Computed values

Sr2BiTaO6 (space group R-3); vdW-DF-cx (remark: doubtful); mean electron effective mass: 0.52 electron masses
ordered GeS$_{0.5}$Se$_{0.5}$ (space group P2$_{1}$/m); TASK; mean electron effective mass: 0.27 electron masses
Zr$_{2}$PbCaO$_{6}$ (space group Pmm2); WC (remark: doubtful); mean electron effective mass: 0.90 electron masses
thallium lead iodide (space group Pm$\bar{3}$m); DFT-PBE; mean electron effective mass: 0.17 electron masses
LiNi2InF8 (space group I422); DFT-PBE; mean electron effective mass: 5.14 electron masses
Zn$_{2}$SiGeP$_{4}$ (space group Pc); MS2; mean electron effective mass: 0.44 electron masses
AlAuF$_{4}$ (space group Cmmm); MS2; mean electron effective mass: 0.79 electron masses
Hf$_{2}$YKO$_{6}$ (space group Fm$\bar{3}$m); DFT-PBEsol; mean electron effective mass: 0.52 electron masses
BiLiO$_{2}$ (space group R$\bar{3}$m); DFT-PBE; mean electron effective mass: 0.39 electron masses
ZrCdO$_{2}$Br$_{2}$ (space group P4mm), P = 2 GPa; r²SCAN+rVV10; mean electron effective mass: 0.39 electron masses
Ti$_{2}$AlLiO$_{6}$ (space group Pmm2), P = 3 GPa; DFT (r2SCAN) (remark: doubtful); mean electron effective mass: 2.33 electron masses
Pb2HfTiO6 (space group I4/m); DFT-PBE (remark: doubtful); mean electron effective mass: 0.87 electron masses